DFT results

With r2SCAN, we obtain for Dy2BC(40-3) surface (C2/m, #12) a surface energy of 1.11 J m-2.
Calculations on BeAl2Te4(110) surface (I-4, #82) with r2SCAN (remark: may be polar) yield a surface energy of 0.51 J m-2.
In experiments on Zr (α (hcp), P63/mmc), the mean surface energy is 1.9 J/m². Calculations on the (21-30) surface of alpha-Zr (P63/mmc) with r2SCAN yield a surface energy of 1.81 J m-2.
With r2SCAN, we obtain for the (10-3) surface of Ni4Ge3Si (P21/m) (no spin) a surface energy of 1.51 J m-2.
Calculations on the (11-21) surface of RbAg3Al2 (P6/mmm) with r2SCAN (remark: perhaps lowered by a distortion) yield a surface energy of 0.51 J m-2.
Calculations on KBaAg2Te4(114) surface (I4mm, #107) with r2SCAN+rVV10 yield a surface energy of 0.50 J m-2.
Calculations on Sr2Au5Zn5(011) surface (Pmmm, #47) with r2SCAN yield a surface energy of 0.89 J m-2.
Calculations on Co3Ni13(100) surface (Im-3m, #229) with r2SCAN+rVV10 yield a surface energy of 2.83 J m-2.
With r2SCAN, we obtain for the (40-3) surface of Fe8Ga2Si (C2/m) a surface energy of 1.97 J m-2.
With r2SCAN, we obtain for CaGeN(22-1) surface (C2/m, #12) a surface energy of 0.52 J m-2.
With r2SCAN, we obtain for ordered Ba0.5Ca0.5TiO3(110) surface (P4/mmm, #123) (remark: may be polar) a surface energy of 3.55 J m-2.
Calculations on the (001) surface of Y5BS4 (C2/m) with r2SCAN yield a surface energy of 1.14 J m-2.
With r2SCAN+rVV10, we obtain for the (11-20) surface of Cu3TaTe3S (R3m) a surface energy of 0.71 J m-2.
With r2SCAN, we obtain for YNiC2(102) surface (Amm2, #38) (no spin) a surface energy of 1.66 J m-2.
With r2SCAN+rVV10, we obtain for cubic Mg2Si(331) surface a surface energy of 0.95 J m-2.
With r2SCAN+rVV10, we obtain for the (1-10) surface of (XeF2)(N2O4) (P-1, #2) a surface energy of 0.14 J m-2.